{"compound": "6-atom W cluster on α-cristobalite SiO2(101) with 4.9 Cl per 100 Å²", "system": "most favorable stacked or standing-up configuration", "method": "r²SCAN+rVV10", "smallest W-W separation within the cluster [Å]": 2.31, "shortest bond length to surface Cl [Å]": 2.57, "Q_Bader of the cluster [e]": 0.17, "net Hirshfeld spin moment of the cluster [Bohr magnetons]": 0.0, "adhesion energy of the cluster to the support, without cluster relaxation energy (positive = attractive) [eV]": 1.94}
{"compound": "InGaZnO4 in a low-density amorphous state at 5.24 g/cm³", "system": "O atom (bonded to 1 In and 3 Zn; 3.98 Å from the defect) at interstitial H (charge +1; as a hydroxyl; nearest metals Zn at 2.4 Å, Zn at 2.4 Å, In at 2.7 Å, In at 2.7 Å and In at 2.7 Å)", "method": "LAK on r²SCAN geometries", "remark": "such values missed their lab check; a learned potential made the glass", "¹⁷O quadrupole coupling C_Q (eQV_zz/h) [MHz]": 1.56}
{"compound": "F on O's site in amorphous In-Zn oxide (In:Zn = 1:3)", "system": "charge +1, as a fluoride ion, with F bonded to Zn at 2.10 Å, Zn at 2.14 Å, Zn at 2.25 Å, In at 2.34 Å", "method": "r2SCAN", "remark": "a learned potential made the glass", "highest harmonic vibrational frequency of the defect atoms (host fixed) [1/cm]": 312, "net Bader charge of that fluorine atom [e]": -0.81}
{"compound": "gaseous AlF(NH2)2", "system": "name: diamidofluoroaluminium", "method": "ωB97M-V without VV10//ωB97X-D3(BJ)", "remark": "not checked against measurements", "mean static electronic polarizability ⟨α⟩ [Å^3]": 6.19}
{"compound": "O_i defect in amorphous In-Ga-Zn oxide, cation ratio In:Ga:Zn = 1:4:1", "system": "site hosting a peroxo group at defect charge 0, one O having Ga and In neighbors at 1.96 and 2.28 Å respectively, its partner two Ga at 1.97 and 2.11 Å", "method": "DD-PBE0", "remark": "a learned potential made the glass; not checked against measurements, and a related check on crystals missed; one site in one model", "transition level (2-/0) below Ec [eV]": 1.51, "transition level (2-/0) above Ev [eV]": 2.51}
{"compound": "bilayer of GaSe-type In2SSe (S-In-In-Se from the bottom) on InSe sliding from AbbA BccB to AbbA CaaC stacking", "system": "stacking written from the bottom layer up, anion sites capitalized, lattice mismatch fully accommodated by strain", "method": "HSE06-D3(BJ) on r²SCAN+rVV10 geometries", "remark": "not checked against measurements", "change in the vacuum-to-vacuum electric potential difference, top minus bottom [mV]": -39.6, "switchable out-of-plane polarization P_2D (half the absolute change in dipole per area) [pC/m]": 0.175}
{"compound": "F⁻-induced Ge–H bond scission in the SiGe model cluster Ge(SiH3)(OH)2–H in water", "system": "3 added explicit waters, c(etchant) = 1 mol/L, along the associative path", "method": "ωB97M-V/SMD//B3LYP-D4", "remark": "this method missed its lab check", "relative electronic energy of the pre-reactive complex (separated reactants set to zero) [kJ/mol]": -49.1, "electronic energy of transition state 1 (germanium–fluorine bond formation) referenced to the infinitely separated reactants [kJ/mol]": -27.4, "relative electronic energy of the first intermediate (adduct, separated reactants = 0) [kJ/mol]": -35.8, "electronic energy change from the isolated reactants to the second intermediate (bond cleaved, center bearing a new group) [kJ/mol]": 66.0, "ΔE(TS3, H transfer) relative to isolated reactants [kJ/mol]": 72.1, "electronic energy of the exit-channel complex relative to the separated-reactant asymptote [kJ/mol]": -44.9}
{"compound": "bare W(110)", "system": "reaction TiCl4 → TiCl2* + Cl* + Cl* (in which further bonds part too), 1.13 nm² cell, gas at 10 Pa", "method": "transition-state theory on r²SCAN+rVV10", "remark": "this method missed its lab check on sticking probabilities; an upper limit; no saddle was found", "log10 of the fraction of impinging molecules that react at 250 °C": 0.0}
{"compound": "the gas-phase ion-pair formation e⁻ + BMe(OMe)2 → BMe(OMe)⁺ + OCH3⁻ + e⁻", "method": "CCSD(T)//ωB97X-D3(BJ)", "remark": "not checked against measurements", "thermochemical threshold at 0 K [eV]": 9.98}
{"compound": "In-doped wurtzite GaN with In on 50% of cation sites", "system": "stress-free, single Ga24In24N48 special quasirandom structure, collective polarization reversal through the hexagonal-BN-like intermediate", "method": "r²SCAN+rVV10", "saddle-point volume per cation site [Å^3]": 25.83, "c/a at the transition state": 1.375, "calculated band gap (at the transition state) [eV]": 0.88}
{"compound": "amorphous In-Ga-O with In:Ga = 1:5", "system": "O vacancy (charge +1; the missing O was bonded to 3 Ga; nearest metals Ga at 1.5 Å, Ga at 2.4 Å, Ga at 2.7 Å, Ga at 2.8 Å and Ga at 3.1 Å)", "method": "r2SCAN", "remark": "not checked against measurements; a learned potential made the glass; it may ionize in a larger cell; this form is never the stable one in HSE06", "rms width of the whole ESR spectrum from In, Ga and H hyperfine coupling [mT]": 143.0, "standard deviation of the full EPR spectrum due to In, Ga and H hyperfine splittings excluding the largest-contributing nucleus [mT]": 42.3, "spin PR (fraction of the ~180-atom supercell)": 0.029}
{"compound": "5-layer stack of WSe2 in AbA BcB AbA BaB CbC stacking", "system": "stacking order: bottom → top, anions: uppercase", "method": "r²SCAN+rVV10", "remark": "not checked against measurements", "zone-center VBM energy with the top-side vacuum level set to zero [eV]": -5.005, "layer-resolved VBM weight (layer 1, numbered bottom to top) [%]": 8, "layer-resolved VBM weight (layer 2, numbered bottom to top) [%]": 36, "layer-resolved VBM weight (layer 3, numbered bottom to top) [%]": 36, "layer-resolved VBM weight (layer 4, numbered bottom to top) [%]": 17, "layer-resolved VBM weight (layer 5, numbered bottom to top) [%]": 3}
{"compound": "Pb2ZrTiO6", "space_group": "R3m, #160", "system": "In_Pb, site 3a, first coordination shell 9 × O, average site–O distance 2.77 Å", "method": "DD-RSH-CAM", "remark": "a charge may not be stable; this method missed its lab check", "donor level (0/+) above Ev [eV]": 2.30, "donor level (0/+) below Ec [eV]": 2.08, "acceptor level (-/0) above Ev [eV]": 2.36, "acceptor level (-/0) below Ec [eV]": 2.02}
{"compound": "CHC* dissociation into CH* and C* on the Al/Rh-terminated RhAl(110) surface", "method": "harmonic transition-state theory on RPBE//rev-vdW-DF2", "lg(k_fwd/s⁻¹) at 200 °C": -10.4, "lg(k_fwd/s⁻¹) at 300 °C": -6.4, "lg(k_fwd/s⁻¹) at 400 °C": -3.5, "log10 of the reverse reaction rate per site in s⁻¹ at unit coverages and 300 °C": 8.6}
{"compound": "Sc5Ge3", "space_group": "P63/mcm, #193", "system": "at the r2SCAN equilibrium geometry", "method": "HSE06", "ρ₀λ product along a (constant mean free path approximation) [×10⁻¹⁶ Ω m²]": 40.2, "c-axis ρ₀λ figure of merit in the constant-mean-free-path approximation [×10⁻¹⁶ Ω m²]": 28.7, "constant-mean-free-path ρλ (harmonic mean over the three principal axes) [×10⁻¹⁶ Ω m²]": 35.4}
{"compound": "HfO2 in the tetragonal P42/nmc phase", "system": "-1% biaxial strain relative to the polar phase's (101) plane, lowest-energy orientation for this phase", "method": "PBEsol", "remark": "not checked against measurements", "tr(ε∞)/3": 5.18}